Calculated properties

Fe-doped polar orthorhombic ZrO2 (Pca2₁) with Fe on 12.5% of cation sites and charge-compensating vacancies on 3.12% of O sites, stress-free, one quasi-random Zr28Fe4O62 cell
functional: r²SCAN+rVV10
effective coordination of Fe atoms: 5.1
average bond length of Fe: 1.998 Å
effective coordination of Zr atoms: 6.4
average bond length of Zr: 2.133 Å
effective coordination of O atoms: 3.3
average bond length of O: 2.116 Å

monoclinic (P21/c) HfO2 with Fe on 12.5% of the cation sites and compensating vacancies on 3.12% of the O sites, stress-free, one quasi-random Hf28Fe4O62 cell
functional: r²SCAN+rVV10
effective coordination of Fe atoms: 5.1
average bond length of Fe: 1.995 Å
effective coordination of Hf atoms: 6.5
average bond length of Hf: 2.116 Å
effective coordination of O atoms: 3.3
average bond length of O: 2.103 Å

monoclinic P21/c HfO2 with 6.25% cation-site Fe doping and 1.56% of O sites vacant for charge compensation, stress-free, one quasi-random Hf30Fe2O63 cell
functional: r²SCAN+rVV10
effective coordination of Fe atoms: 5.4
average bond length of Fe: 2.037 Å
effective coordination of Hf atoms: 6.7
average bond length of Hf: 2.121 Å
effective coordination of O atoms: 3.4
average bond length of O: 2.118 Å

t-Hf0.5Zr0.5O2:Fe (P42/nmc) with 18.8% Fe on the cation sublattice and 4.69% charge-compensating V_O on the O sublattice, stress-free, one quasi-random Hf13Zr13Fe6O61 cell
functional: r²SCAN+rVV10
remark: the tetragonal cell is distorted, and is tetragonal only on average
effective coordination of Fe atoms: 4.7
average bond length of Fe: 1.964 Å
effective coordination of Hf atoms: 6.7
average bond length of Hf: 2.134 Å
effective coordination of Zr atoms: 6.5
average bond length of Zr: 2.138 Å